DFT results

## Pt3 Zn1 (space group Pm-3m, #221), on the lattice of Pt3Sn
DFT (PBEsol) results
average nearest-neighbor distance ⟨d_NN⟩: 2.833 angstrom
average distance from the Zn site to its 12 nearest neighbors: 2.833 angstrom

## silicon carbide (space group R3m, #160)
PET-MAD-S 1.6 (machine-learned potential) results
remark: doubtful: it includes the strain energy of another functional's geometry
formation enthalpy: 0.5 eV atom⁻¹
experiment: SiC (phase not stated): formation enthalpy = -65.3 kJ/mol (298 K)

## C3 N3 Nb2 Zr4 (space group P-3m1, #164), P-3m1 order with 33% unlike pairs
TPSS results
remark: doubtful: it includes the strain energy of another functional's geometry
formation enthalpy: -1.3 eV atom⁻¹

## Al4 C2 Si1 (space group R3m, #160)
PET-MAD-S 1.6 (machine-learned potential) results
B_0: 103 GPa

## Al3 As1 P2 (space group P3m1, #156)
PET-OMAD-S (machine-learned potential) results
V/N: 21 Å3/atom

## ordered Sn0.125Si0.875C (space group P3m1, #156)
SevenNet-0 (machine-learned potential) results
C44: 99.25 GPa
Poisson's ratio (Voigt–Reuss–Hill average): 0.261
theoretical Vickers hardness (H_v, empirical model): 16.50 GPa
isotropic aggregate V_P: 9.419 km/s
S-wave velocity of the polycrystalline material: 5.354 km/s
Debye temperature derived from elastic moduli: 792.0 K

## Si4 Ta3 Zr1 (space group Cmc2_1, #36)
DFT (PBEsol) results
formation enthalpy: -0.6 eV atom⁻¹

## HfTi2N3 (space group P-3m1)
DFT (PBEsol) results
average DOS within approximately ±0.2 eV of the Fermi level: 0.346 states/eV per atom

## ordered Sc0.75Al0.25N (space group P4/mmm, #123), +1.2% uniaxial strain along [110]
PET-OMAD-S+D3(BJ) (machine-learned potential) results
strain energy: 1.864 meV atom⁻¹
stress along the uniaxial loading direction (positive for tension): 4.686 GPa

## ordered GaSe0.25S0.75, two-dimensional structure, +0.8% uniaxial strain in its plane, at right angles to a shortest lattice vector
HSE06@PBE results
calculated VBM–CBM gap: 3.0 eV

## trigonal selenium (space group P3_221, #154), -0.8% uniaxial strain along [11-20]
optB88-vdW results
strain energy: 0.110 meV atom⁻¹
stress along the uniaxial loading direction (positive for tension): -0.172 GPa

## Co2 Ru1 (space group P-3m1, #164), on the lattice of FeCo2
DFT (PBEsol) results
average nearest-neighbor distance ⟨d_NN⟩: 2.415 angstrom
average distance from the Ru site to its 12 nearest neighbors: 2.491 angstrom

## Na2PbSnO4 (space group P-6m2), at 2.5 GPa
DFT (PBE) results
average DOS within approximately ±0.2 eV of the Fermi level: 0.104 states/eV per atom

## SiGe (space group P3m1)
HSE06 hybrid DFT results
calculated smallest valence-to-conduction band gap at the same k-point: 1.648 eV

## O6 Re1 Tc1 (space group P4/mmm, #123)
DFT (PBEsol) results
calculated VBM–CBM gap: 0.0 eV

## α-PbO2-type germania
PW91 results
remark: doubtful
directionally averaged hole effective mass (harmonic mean): 0.752 m₀

## W2MoS5Se (space group Cm), +2% uniaxial strain along [010], other dimensions held
GFN1-xTB (tight binding) results
remark: doubtful
conduction-band effective mass: 0.83 m₀

## ordered Sn0.125Ge0.875 (space group R3m, #160), +3% biaxial strain in the (0001) plane, other dimensions held
GFN1-xTB (tight binding) results
average DOS within approximately ±0.2 eV of the Fermi level: 0.049 states/eV per atom
strain energy: 19.30 meV atom⁻¹
direction-averaged in-plane stress σ_ip (positive for tension): 3.755 GPa

## CoZnSiO4 (space group Imma)
DFT-LDA results
magnetization M: 0.0 μB/atom

## Al2PAs (space group R3m), -2.4% biaxial strain in the (0001) plane
DFT (PBE) results
lowest zone-center optical phonon frequency (negative if imaginary): 89.69 cm-1

## Mo4 S1 Se4 Te3 (space group P3m1, #156), +2% biaxial strain in the (0001) plane
PET-OMat-S+D3(BJ) (machine-learned potential) results
strain energy: 9.976 meV atom⁻¹
direction-averaged in-plane stress σ_ip (positive for tension): 3.703 GPa

## Li2 Nb1 O6 Ta1 (space group R-3, #148), +2% biaxial strain in the (0001) plane
DFT (PBE) results
conduction-band effective mass: 0.62 m₀

## YSc6InN8 (space group Pmm2)
DFT (PBEsol) results
remark: doubtful: it includes the strain energy of another functional's geometry
formation enthalpy: -2.0 eV atom⁻¹

## Al4 Ni2 Ta1 Ti1 (space group Pmm2, #25)
revTPSS results
calculated VBM–CBM gap: 0.0 eV

## Ca2Y2CBi2 (space group P-6m2)
PET-MAD-S 1.6 (machine-learned potential) results
remark: without LO-TO splitting
highest optical phonon frequency at Γ: 428 cm-1

## ordered Sc0.25Al0.75N (space group P-43m, #215)
DFT (PBE) results
formation enthalpy: -1.4 eV atom⁻¹

## Al2 S2 Se1 (space group P-3m1, #164)
r2SCAN+rVV10 results
remark: doubtful: it includes the strain energy of another functional's geometry
formation enthalpy: -1.0 eV atom⁻¹

## ZnGeSi2N4 (space group I-4), -2% uniaxial strain along [001]
MACE-MPA-0 (machine-learned potential) results
V/N: 12 Å3/atom

## Ge4SeTe3 (space group C2/m)
r2SCAN meta-GGA results
remark: doubtful: the gap is so narrow that the bands may be inverted
directionally averaged hole effective mass (harmonic mean): 0.021 m₀

## Al3InAs4 (space group P-43m)
r2SCAN meta-GGA results
V/N: 24 Å3/atom

## Rh2O3(III)-type indium(III) oxide, +2.25% shear strain between [100] and [001]
DFT (PBEsol) results
calculated VBM–CBM gap: 1.0 eV
experiment: unstrained In2O3 (cubic, Ia-3): band gap = 2.8 eV

## Cd4 S2 Se1 Te1 (space group P-4m2, #115)
HSE06@PBE results
calculated VBM–CBM gap: 1.2 eV